CoCrS₂Br₂, free-standing 2D crystal, +2% uniaxial strain along a shortest lattice vector by GGA-PBEsol -> electron affinity (EA) 5.50 eV